First-principles data

formula & space group & case & theory & remark & WF [eV] & observed \\
\hline
rhombohedral yttrium silver aluminum germanide (YAgAl$_4$Ge$_2$) & R$\bar{3}$m & (10$\bar{1}$0) face, 4.9 Å film & LDA & - & 4.52 & - \\
hafnium titanium selenide (Hf$_2$TiSe$_6$) & - & Sb substitutional on Ti in a sheet, 1 in 4 & TASK & - & 5.82 & - \\
tetragonal Ta-Ir compound TaIr(100) & I4$_1$/amd & 9.7 Å film & HSE06 & - & 4.52 & - \\
triclinic Ta-Nb compound Ta$_{10}$Nb$_3$(010) & P$\bar{1}$ & 16.2 Å film & r2SCAN+SOC & - & 3.90 & - \\
cubic Ir-Co-Ga compound IrCo$_2$Ga(110) & F$\bar{4}$3m & 4.1 Å film & HSE06 & doubtful & 4.50 & - \\
tetragonal scandium indium nitride (ScIn$_4$N$_5$) & I4/m & (100) face, 3.6 Å film & r2SCAN & - & 4.51 & - \\
Au6Ag5Sn & C2/m & (010) surface, 13.1 Å film & r2SCAN & - & 4.48 & - \\
tetragonal zirconium selenide (Zr$_5$Se$_4$) & I4/m & (110) face, 14.6 Å film & BEEF-vdW & - & 3.72 & - \\
Mg-Sc-In compound MgSc$_3$In$_2$ & - & thin (110)-oriented layer, about 8 Å thick, with Tl for the outermost In & HSE06 & - & 4.02 & - \\
rhombohedral yttrium iron germanide (YFeGe$_2$) & R$\bar{3}$m & (11$\bar{2}$0) face, 4.0 Å film & PBEsol & not the ground state & 4.36 & - \\
tetragonal Ag-Al compound AgAl$_8$(101) & I4/mmm & 10.9 Å film & r2SCAN+SOC & - & 4.29 & - \\
tantalum molybdenum sulfide (TaMo$_2$S$_6$) & - & neutral vacancy on the Mo sublattice (site 1 of 2) in a sheet, 27-atom cell & HSE06 & - & 6.10 & - \\
monoclinic niobium titanium carbide (Nb$_2$TiC$_3$) & C2/m & (010) face, 9.3 Å film & WC & - & 3.84 & - \\
Mn2YB2(100) & I4/mmm & 6.9 Å slab & r2SCAN & doubtful & 3.84 & - \\
tetragonal Mg-Sc-Ir compound MgSc$_5$Ir$_4$(110) & P4/mmm & 8.9 Å film & r2SCAN+D3(BJ) & - & 3.96 & - \\
LuHCl & - & nanosheet & r2SCAN+SOC & - & 3.05 & - \\
tetragonal Y$_4$SiGeS$_2$(100) & I$\bar{4}$m2 & 14.1 Å film & HSE06 & - & 3.82 & - \\
HfTiNi2 & P21/m & (010) surface, 7.9 Å film & r2SCAN & - & 4.14 & - \\
Ir2Rh & I41/amd & (001) surface, 11.4 Å film & TASK & - & 5.04 & - \\
orthorhombic La-Bi compound La$_3$Bi$_7$(100) & Cmmm & 9.7 Å film & LDA & - & 4.32 & - \\
La2IrRhB2N2 & P-4m2 & (001) surface, 15.0 Å film & HSE06 & doubtful & 1.79 & - \\
tetragonal Fe-Co-Ga compound Fe$_4$CoGa(110) & P4/mmm & 8.1 Å film & HSE12s & - & 4.71 & - \\
cubic Te(001) & Pm$\bar{3}$m & 16.2 Å film & PBEsol & - & 4.63 & Te (P3121): work function 4.7 eV (polycrystal, preferred literature value) \\
cubic Mo-Cr compound MoCr(110) & Pm$\bar{3}$m & 6.3 Å film & HSE12s & - & 4.74 & - \\
cubic W-Ru-Al compound WRu$_2$Al(110) & Fm$\bar{3}$m & 8.6 Å film & r2SCAN & - & 4.72 & - \\
YNiIn2 & Cmcm & (001) surface, 3.6 Å film & LDA & - & 4.15 & - \\
orthorhombic potassium copper vanadium sulfide (K$_2$CuVS$_4$) & Fddd & (100) face, 6.7 Å film & PBEsol & doubtful & 3.95 & - \\
orthorhombic SnSi$_4$C$_3$Ge$_2$ & Imm2 & nanosheet, 1 layer & optB88-vdW & doubtful & 4.96 & - \\
titanium vanadium selenide (TiV$_2$Se$_6$) & - & nanosheet & r2SCAN & doubtful & 5.25 & - \\
orthorhombic lanthanum platinum phosphide (La$_3$Pt$_3$P$_2$) & Cmcm & (010) face, 11.0 Å film & HSE06 & - & 3.45 & - \\
hexagonal scandium platinum selenide (Sc$_6$PtSe$_2$) & P$\bar{6}$2m & (10$\bar{1}$0) face, 12.9 Å film & HSE06 & - & 3.30 & - \\
tetragonal Nb-Cu-Al compound NbCuAl(100) & I4mm & 8.6 Å film & BEEF-vdW & - & 4.12 & - \\